PBEsol run on Mg2SO (Cmmm, No. 65), [010]–[100] shear strain: +5.4% finished: lowest optical phonon at the zone centre (negative if imaginary) = 55.53 cm⁻¹, mean electronic relative permittivity = 3.778, long-wavelength refractive index (mean over directions) = 1.944
PBEsol run on AgCaScF6 (P3, No. 143) finished: formation energy = -3.23 eV per atom
PBEsol run on Ga2Al2P3Bi (P3m1, No. 156) finished: formation energy = -0.27 eV per atom
HSE06+D3(BJ) run on TlGaSSe (R3m, No. 160) finished: theoretical band gap = 0.77 eV
PBEsol run on Ti6Nb2CN (Fm-3m, No. 225) finished: longitudinal speed of sound in a polycrystal = 7.124 km/s, transverse speed of sound in a polycrystal = 3.831 km/s, elastic Debye temperature = 523.9 K
HSE06 run on Cd2Zn5O7 (R3m, No. 160) (remark: doubtful: it includes the strain energy of another functional's geometry) finished: formation energy = -1.34 eV per atom
PET-OMAD-S (machine-learned potential) run on Y6Ru4AgAu (I4/mmm, No. 139) finished: formation energy = -0.42 eV per atom
r2SCAN run on In5GaN5As (P3m1, No. 156) finished: volume = 16.6 Å³ per atom
SCAN+rVV10 run on BaCN2 (R-3m, No. 166), -1% biaxial strain parallel to (0001) finished: theoretical band gap = 3.10 eV
r2SCAN run on MgCdSSe (P3m1, No. 156), under an applied pressure of 2 GPa finished: lowest optical phonon at the zone centre (negative if imaginary) = 26.02 cm⁻¹, mean electronic relative permittivity = 4.821, long-wavelength refractive index (mean over directions) = 2.196
r2SCAN run on Cd5MgS5Se (P3m1, No. 156) finished: density = 4.476 g/cm³, mean distance to the nearest neighbour = 2.533 Å, lattice constant a = 4.174 Å, lattice constant c = 20.31 Å, mean distance from the Mg site to its 4 nearest neighbours = 2.530 Å
r2SCAN run on Hf3ZrCN3 (P3m1, No. 156) finished: resistivity from phonons at 300 K (in the basal plane) = 35.08 μΩ cm, resistivity from phonons at 300 K (along c) = 15.91 μΩ cm, electron-phonon coupling constant λ = 0.501, electrons' mean free path at 300 K = 6.517 nm